{"compound": "F⁻-induced Ge-Ge bond breaking in Ge(GeH3)(OH)2-GeH3 (a germanium cluster model) in water", "system": "4 further explicit waters, etchant at 1 mol/L, associative path", "method": "LC-ωPBE-D3(BJ)/SMD//B3LYP-D4", "remark": "this method missed its lab check; the change with temperature is unreliable; ωB97M-V's barriers for Ge and SiGe are far above those from measured etch rates", "log10(k_Eyring/s⁻¹) per bond at 80 °C with 1 mol/L etchant": -7.4}
{"compound": "Si-C bond rupture in the SiF3-CH2OH model cluster by F⁻(aq), representing a pristine or plasma-processed low-k film", "system": "3 further explicit waters, etchant at 1 mol/L, associative path", "method": "r2SCAN-D4/SMD//B3LYP-D4", "remark": "this method missed its lab check; the change with temperature is unreliable", "log10(k_Eyring/s⁻¹) per bond at 80 °C with 1 mol/L etchant": -3.6}
{"compound": "HF-mediated oxidation of the Si-Si linkage of cluster SiH(OH)2-SiH3 (silicon model) by peracetic acid in H2O", "system": "3 further explicit waters, etchant at 1 mol/L, its parts already together, multistep oxidation", "method": "PBE0-D3(BJ)/SMD//B3LYP-D4", "remark": "this method missed its lab check; the change with temperature is unreliable", "lg(k/s⁻¹) per bond from Eyring theory at 80 °C and c(preassociated etchant) = 1 mol/L": 2.5}
{"compound": "Ge–Si bond cleavage in GeH2(SiH3)-SiH3 (a cluster model of SiGe) by OH⁻ in aqueous solution", "system": "1 further explicit water, etchant at 1 mol/L, direct path with no adduct", "method": "ωB97M-V/C-PCM//B3LYP-D4", "remark": "this method missed its lab check; the change with temperature is unreliable; with so few waters the barrier may be far off; ωB97M-V's barriers for Ge and SiGe are far above those from measured etch rates", "log10(k_Eyring/s⁻¹) per bond at 80 °C with 1 mol/L etchant": -0.1}
{"compound": "Si–N bond cleavage by H3PO4 together with H3O⁺ in the silicon nitride cluster model Si(NH2)(OH)2-NH2 in aqueous solution", "system": "3 further explicit waters, etchant at 1 mol/L, its parts already together, associative path", "method": "r2SCAN-D4/SMD//B3LYP-D4", "remark": "this method missed its lab check; the change with temperature is unreliable; ωB97M-V's Si-N barriers are far below those from measured etch rates", "lg(k/s⁻¹) per bond from Eyring theory at 80 °C and c(preassociated etchant) = 1 mol/L": 8.1, "lg(k/s⁻¹) per bond from Eyring theory at 160 °C and c(preassociated etchant) = 1 mol/L": 9.3}
{"compound": "H3PO4-assisted Si-N hydrolysis step in aqueous etching of SiCN (modeled by the Si(OH)3-N(CH3)2 cluster)", "system": "3 further explicit waters, etchant at 1 mol/L, associative path", "method": "PBE0-D3(BJ)/SMD//B3LYP-D4", "remark": "this method missed its lab check; the change with temperature is unreliable; ωB97M-V's Si-N barriers are far below those from measured etch rates", "log10(k_Eyring/s⁻¹) per bond at 80 °C with 1 mol/L etchant": 9.2, "log10(k_Eyring/s⁻¹) per bond at 160 °C with 1 mol/L etchant": 9.8}
{"compound": "aqueous cleavage of the Si-O bond of Si(OPO(OH)2)(OSiH3)2-OSiH3 (a cluster model of SiO2) by H3PO4", "system": "3 further explicit waters, etchant at 1 mol/L, associative path", "method": "ωB97M-V/C-PCM//B3LYP-D4", "remark": "this method missed its lab check; the change with temperature is unreliable", "log10(k_Eyring/s⁻¹) per bond at 80 °C with 1 mol/L etchant": 5.7}
{"compound": "the aqueous cleavage of the In-O bond of InCl2(H2O)-OIn(OH)2(H2O) (a cluster model of In2O3) by HF", "system": "3 further explicit waters, etchant at 1 mol/L, a path on which the metal first binds the new group", "method": "PBE0-D3(BJ)/SMD//B3LYP-D4", "remark": "this method missed its lab check; the change with temperature is unreliable; the metal has fewer neighbors than in many solids, so may react far more easily than its film; the metal may hold too few waters; ωB97M-V's barriers on metals are below measured ones; forms with a further bridge, which can be much lower, were left out", "log10(k_Eyring/s⁻¹) per bond at 80 °C with 1 mol/L etchant": 8.5}